{"formula": "amorphous In-Ga-Zn oxide (In:Ga:Zn = 1:2:1)", "case": "Ga atom (bonded to 4 O; 3.37 Å from the defect) at an O vacancy (charge 0; the missing O was bonded to 3 Ga; nearest metals Ga at 1.5 Å, Ga at 1.7 Å, Ga at 2.6 Å, Ga at 3.4 Å and Zn at 3.4 Å)", "xc": "LAK on r²SCAN geometries", "remark": "such values missed their lab check; a learned potential made the glass", "quadrupole coupling C_Q of ⁷¹Ga [MHz]": -18.6}
{"formula": "amorphous multicomponent oxide with In, Ga and Zn cations in a mole ratio of 2:2:1", "case": "Ga atom (bonded to 4 O at 1.82 to 1.88 Å), quenched structure 7, no defects", "xc": "LAK on r²SCAN geometries", "remark": "such values missed their lab check; a learned potential made the glass", "quadrupole coupling C_Q of ⁷¹Ga [MHz]": 16.3}
{"formula": "amorphous form of InGaZnO4", "case": "Ga atom (bonded to 4 O and 1 H; to 4 O without the defect; 1.74 Å from the defect) at an O vacancy holding one H (charge -1; as H on metal; the missing O was bonded to 2 Ga and 1 Zn; nearest metals Ga at 1.9 Å, Zn at 2.1 Å, Ga at 2.7 Å, Ga at 3.1 Å and Zn at 3.4 Å)", "xc": "r²SCAN", "remark": "such values missed their lab check; a learned potential made the glass; it may ionize in a larger cell; metals trap two of the electrons, and in HSE06 such forms are almost never as stable as charge +1", "quadrupole coupling C_Q of ⁷¹Ga [MHz]": 16.8, "field-gradient asymmetry η": 0.60}
{"formula": "amorphous multicomponent oxide with In, Ga and Zn cations in a mole ratio of 3:1:1", "case": "Ga atom (neighbours O at 1.82, 1.84 and 1.94 Å; H at 1.56 Å; nearest metal In at 3.05 Å; 1.56 Å from the defect) at interstitial H (charge -1; as H on metal; nearest metals Ga at 1.6 Å, Ga at 2.1 Å, Ga at 3.1 Å, In at 3.2 Å and In at 3.2 Å)", "xc": "r²SCAN", "remark": "such values missed their lab check; a learned potential made the glass; usually not the lowest form at this charge", "quadrupole coupling C_Q of ⁷¹Ga [MHz]": 24.3, "field-gradient asymmetry η": 0.57}
{"formula": "amorphous form of Ga2O3", "case": "Ga atom (neighbours O at 1.80, 1.87, 1.89 and 1.90 Å; nearest metal Ga at 2.94 Å; 2.37 Å from the defect) at interstitial H (charge +1; as a hydroxyl; nearest metals Ga at 2.4 Å, Ga at 2.6 Å, Ga at 2.6 Å, Ga at 3.1 Å and Ga at 3.4 Å)", "xc": "LAK on r²SCAN geometries", "remark": "such values missed their lab check; a learned potential made the glass; includes a lasting rearrangement of the glass", "quadrupole coupling C_Q of ⁷¹Ga [MHz]": -23.6, "field-gradient asymmetry η": 0.28}
{"formula": "amorphous multicomponent oxide with In, Ga and Zn cations in a mole ratio of 1:1:4", "case": "Ga atom (bonded to 4 O; 3.32 Å from the defect) at interstitial H (charge -1; as H on metal; nearest metals Zn at 1.6 Å, Zn at 1.9 Å, Zn at 2.6 Å, Zn at 2.8 Å and Zn at 2.9 Å)", "xc": "LAK on r²SCAN geometries", "remark": "such values missed their lab check; a learned potential made the glass; usually not the lowest form at this charge; includes a lasting rearrangement of the glass", "quadrupole coupling C_Q of ⁷¹Ga [MHz]": 23.3}
{"formula": "amorphous multicomponent oxide with In, Ga and Zn cations in a mole ratio of 1:3:2", "case": "Ga atom (bonded to 4 O; 3.26 Å from the defect) at an O vacancy (charge 0; the missing O was bonded to 3 Ga; nearest metals Ga at 1.4 Å, Ga at 1.6 Å, Ga at 3.3 Å, Zn at 3.3 Å and Zn at 3.3 Å)", "xc": "r²SCAN", "remark": "such values missed their lab check; a learned potential made the glass", "quadrupole coupling C_Q of ⁷¹Ga [MHz]": -9.7, "field-gradient asymmetry η": 0.81}
{"formula": "amorphous In-Ga oxide (In:Ga = 1:2)", "case": "Ga atom (bonded to 4 O at 1.83 to 1.98 Å), defect-free, quenched sample 2", "xc": "r²SCAN with semicore states", "remark": "such values missed their lab check; a learned potential made the glass", "quadrupole coupling C_Q of ⁷¹Ga [MHz]": 30.7}
{"formula": "a-Ga-Zn-O (cation ratio Ga:Zn = 1:5)", "case": "Ga atom (with a share of the trapped electrons; neighbours O at 1.81, 1.87 and 1.90 Å; nearest metal Zn at 2.40 Å; 4.15 Å from the defect) at interstitial H (charge -1; as a hydroxyl; nearest metals Zn at 2.2 Å, Ga at 2.3 Å, Zn at 2.5 Å, Zn at 2.6 Å and Zn at 2.7 Å)", "xc": "HSE06 on r²SCAN geometries", "remark": "such values missed their lab check; a learned potential made the glass; metals trap two of the electrons, and in HSE06 such forms are almost never as stable as charge +1; includes a lasting rearrangement of the glass", "quadrupole coupling C_Q of ⁷¹Ga [MHz]": 22.4, "field-gradient asymmetry η": 0.74}